Computed values

RbKBrI in P4/mmm (+1.6% biaxial strain in the (110) plane, other dimensions held) was studied in DFT-PBEsol (remark: without LO-TO splitting), where its highest Γ-point phonon frequency equals 114 1/cm.

barium fluorosilicate (BaSiF6) in R-3, No. 148 was studied in PET-MAD-S 1.6 (machine-learned potential) (remark: without LO-TO splitting), where its highest Γ-point phonon frequency equals 740 1/cm.

Hf3Cu2AgS8 in R-3m, No. 166 was studied in PET-OMat-S (machine-learned potential) (remark: without LO-TO splitting), where its highest Γ-point phonon frequency equals 359 1/cm.

Within DFT-PBEsol, AgBaCoH6 in F-43m (remark: without LO-TO splitting) is found to have a highest Γ-point phonon frequency of 1819 1/cm.

Within PET-MAD-S 1.6 (machine-learned potential), Ba3GaAlSn2 in Imm2, No. 44 (remark: without LO-TO splitting) is found to have a highest Γ-point phonon frequency of 308 1/cm.

Within DFT (LDA), CdHgSTe in P3m1, No. 156 (ε_biax = +1% in the (11-20) plane) (remark: without LO-TO splitting) is found to have a highest Γ-point phonon frequency of 249 1/cm.

Within EAM (force field), Ti2Cu7 in C2/m, No. 12 (remark: without LO-TO splitting) is found to have a highest Γ-point phonon frequency of 365 1/cm.

CsRbHg2SbP in P-3m1, No. 164 was studied in PET-OMat-S (machine-learned potential) (remark: without LO-TO splitting), where its highest Γ-point phonon frequency equals 149 1/cm.

Within PET-OMat-S (machine-learned potential), Rh2ZnAuBi8 in I4/mmm, No. 139 (remark: without LO-TO splitting) is found to have a highest Γ-point phonon frequency of 120 1/cm.

Within vdW-DF, SnHfBr6 in C2/m (remark: without LO-TO splitting) is found to have a highest Γ-point phonon frequency of 191 1/cm.

C22H12Te4 in P-1, No. 2 was studied in PET-OMat-S+D3(BJ) (machine-learned potential) (remark: without LO-TO splitting), where its highest Γ-point phonon frequency equals 3124 1/cm.

Within PET-OMat-S (machine-learned potential), Y2V2CSi2 in C2/m (remark: without LO-TO splitting) is found to have a highest Γ-point phonon frequency of 641 1/cm.

Ag2CuAl in P4/mmm, No. 123 was studied in hybrid DFT (HSE06) (remark: doubtful: it relaxed to a cell whose proportions differ from the given one's by over 8%; without LO-TO splitting), where its highest Γ-point phonon frequency equals 239 1/cm.

Within GFN1-xTB (tight binding), Pb3HgSe2Te2 in R-3m, No. 166 (remark: without LO-TO splitting) is found to have a highest Γ-point phonon frequency of 186 1/cm.

MoRu3Co2 in P-6m2, No. 187 was studied in MACE-MPA-0 (machine-learned potential) (remark: without LO-TO splitting), where its highest Γ-point phonon frequency equals 216 1/cm.

Within PET-OMat-S (machine-learned potential), Cu4CdHgCl8 in Amm2, No. 38 (remark: without LO-TO splitting) is found to have a highest Γ-point phonon frequency of 241 1/cm.

Ge3SnS2Se2 in Pmm2 was studied in MACE-MPA-0 (machine-learned potential) (remark: without LO-TO splitting), where its highest Γ-point phonon frequency equals 227 1/cm.

Within SevenNet-l3i5 (machine-learned potential), CuSnF6 in I4/m (remark: without LO-TO splitting) is found to have a highest Γ-point phonon frequency of 566 1/cm.

NiAgAl4 in P4/mmm, No. 123 was studied in SevenNet-l3i5 (machine-learned potential) (remark: without LO-TO splitting), where its highest Γ-point phonon frequency equals 330 1/cm.

Cr2FeN in P6_3/mmc, No. 194 was studied in DFT (r2SCAN) (remark: without LO-TO splitting), where its highest Γ-point phonon frequency equals 641 1/cm.

Rb4NaInLi2Te4 in I-42m was studied in DFT-PBEsol (remark: without LO-TO splitting), where its highest Γ-point phonon frequency equals 232 1/cm.

Within HSE12s, LaAu3Al2 in P6/mmm, No. 191 (remark: without LO-TO splitting) is found to have a highest Γ-point phonon frequency of 309 1/cm.

Y4GeAsSe2 in P2/m was studied in PET-OMat-S (machine-learned potential) (remark: without LO-TO splitting), where its highest Γ-point phonon frequency equals 203 1/cm.

Hf2V3Os in R-3m was studied in MACE-MPA-0 (machine-learned potential) (remark: without LO-TO splitting), where its highest Γ-point phonon frequency equals 216 1/cm.

C2H6N10O2 in P-1, No. 2 (external pressure of 2 GPa) was studied in HSE06+D3(BJ) (remark: without LO-TO splitting), where its highest Γ-point phonon frequency equals 3086 1/cm.

Pt2NiIrAl6 in P3m1, No. 156 was studied in MACE-MPA-0 (machine-learned potential) (remark: without LO-TO splitting), where its highest Γ-point phonon frequency equals 369 1/cm.

Sc2Ti2Ir3 in R-3m was studied in PET-MAD-S 1.6 (machine-learned potential) (remark: without LO-TO splitting), where its highest Γ-point phonon frequency equals 280 1/cm.

Within DFT (r2SCAN), Ni5PdIn2 in I4/mmm, No. 139 (remark: without LO-TO splitting) is found to have a highest Γ-point phonon frequency of 268 1/cm.

SnSi3Sb4S4 in P1, No. 1 was studied in PET-OMat-S+D3(BJ) (machine-learned potential) (remark: without LO-TO splitting), where its highest Γ-point phonon frequency equals 506 1/cm.

Ru2PtAl4 in R-3m, No. 166 was studied in hybrid DFT (HSE06) (remark: without LO-TO splitting), where its highest Γ-point phonon frequency equals 364 1/cm.

Within r2SCAN+D3(BJ), PbZnTe2 in R3m, No. 160 (remark: without LO-TO splitting) is found to have a highest Γ-point phonon frequency of 210 1/cm.

Hg5ZnS2Te4 in P3m1, No. 156 was studied in SOGGA (remark: without LO-TO splitting), where its highest Γ-point phonon frequency equals 297 1/cm.